Simulation summary

## calcium yttrium arsenide CaYAs2 in R-3m
r2SCAN meta-GGA results
net magnetization: 0.00 μB/atom